Compound & System & Theory & Remark & ΔE relative to the AbbA BcA configuration [meV per unit cell] & Distance from the top atomic plane of the lower layer to the bottom atomic plane of the upper layer [Å] \\
\hline
a parallel bilayer of PtSe2 on GaSe in AbbA AbC stacking & sites lettered from the bottom, anions in capitals, strained to a common lattice & rev-vdW-DF2 & not checked against measurements; sensitive to the choice of valence shells & 83.01 & 3.789 \\
parallel bilayer of CdBr2 on InSe in AbbA AbC stacking & sites lettered from the bottom, anions in capitals, strained to a common lattice & rev-vdW-DF2 & not checked against measurements; sensitive to the choice of valence shells & 70.67 & 3.808 \\
parallel bilayer of PtS2 on GaS in AbbA AbC stacking & sites lettered from the bottom, anions in capitals, strained to a common lattice & optB86b-vdW & not checked against measurements; sensitive to the choice of valence shells & 81.21 & 3.678 \\